HSE06@PBE gives PbZnSSe (P3m1) a theoretical band gap of 1.17 eV.